adlayer of CH₃ on Al-terminated D023-ZrAl₃(110), A = 1.47 nm²
functional: rev-vdW-DF2
remark: not checked against measurements; the surface itself rearranges
adsorption energy per adsorbate averaged over the adlayer, 6.8 per square nanometre, negative if bound: -2.05 eV
adsorption energy per adsorbate averaged over the adlayer, 10.2 per square nanometre, negative if bound: -1.87 eV

an adlayer of CO on Al-terminated Ni2Al3(10-11), 1.21 nm² cell
functional: RPBE//rev-vdW-DF2
remark: not checked against measurements
adsorption energy per adsorbate averaged over the adlayer, 0.8 per square nanometre, negative if bound: -0.75 eV
adsorption energy per adsorbate averaged over the adlayer, 4.1 per square nanometre, negative if bound: -0.43 eV
adsorption energy per adsorbate averaged over the adlayer, 5.8 per square nanometre, negative if bound: -0.44 eV
adsorption energy per adsorbate averaged over the adlayer, 9.9 per square nanometre, negative if bound: -0.40 eV
adsorption energy per adsorbate averaged over the adlayer, 12.4 per square nanometre, negative if bound: -0.25 eV

CO overlayer on Ir(100), A = 1.19 nm²
functional: optB88-vdW//rev-vdW-DF2
adsorption energy per adsorbate averaged over the adlayer, 0.8 per square nanometre, negative if bound: -2.20 eV
adsorption energy per adsorbate averaged over the adlayer, 3.4 per square nanometre, negative if bound: -2.26 eV
adsorption energy per adsorbate averaged over the adlayer, 6.7 per square nanometre, negative if bound: -2.29 eV
adsorption energy per adsorbate averaged over the adlayer, 8.4 per square nanometre, negative if bound: -2.18 eV
adsorption energy per adsorbate averaged over the adlayer, 10.1 per square nanometre, negative if bound: -2.11 eV
adsorption energy per adsorbate averaged over the adlayer, 11.8 per square nanometre, negative if bound: -1.98 eV

AlCl-covered Al/Ru-terminated RuAl(110), A = 1.01 nm²
functional: RPBE//rev-vdW-DF2
remark: not checked against measurements; lies above a mixture of thinner and denser layers in rev-vdW-DF2
adsorption energy per adsorbate averaged over the adlayer, 2.0 per square nanometre, negative if bound: -2.80 eV
adsorption energy per adsorbate averaged over the adlayer, 3.9 per square nanometre, negative if bound: -2.85 eV
adsorption energy per adsorbate averaged over the adlayer, 5.9 per square nanometre, negative if bound: -2.84 eV

adlayer of cod on Al/Cu-terminated θ-CuAl2(101), 1.88 nm² cell, cod: 1,5-cyclooctadiene
functional: r2SCAN+rVV10//rev-vdW-DF2
remark: not checked against measurements; a forced packing, past saturation
adsorption energy per adsorbate averaged over the adlayer, 4.3 per square nanometre, negative if bound: -0.01 eV

Rh(100) carrying a 1,3-cyclohexadiene adlayer, 1.16 nm² cell, chd: 1,3-cyclohexadiene
functional: optB88-vdW//rev-vdW-DF2
remark: not checked against measurements; at best metastable in rev-vdW-DF2; a forced packing, past saturation; lies above a mixture of thinner and denser layers in rev-vdW-DF2
adsorption energy per adsorbate averaged over the adlayer, 4.3 per square nanometre, negative if bound: -0.86 eV

adlayer of CO on Al/Cu-terminated η2-CuAl(001) (axes b < c < a), A = 1.23 nm²
functional: rev-vdW-DF2
remark: not checked against measurements
adsorption energy per adsorbate averaged over the adlayer, 0.8 per square nanometre, negative if bound: -0.77 eV
adsorption energy per adsorbate averaged over the adlayer, 4.1 per square nanometre, negative if bound: -0.72 eV
adsorption energy per adsorbate averaged over the adlayer, 5.7 per square nanometre, negative if bound: -0.70 eV
adsorption energy per adsorbate averaged over the adlayer, 8.1 per square nanometre, negative if bound: -0.70 eV
adsorption energy per adsorbate averaged over the adlayer, 9.7 per square nanometre, negative if bound: -0.70 eV
adsorption energy per adsorbate averaged over the adlayer, 12.2 per square nanometre, negative if bound: -0.61 eV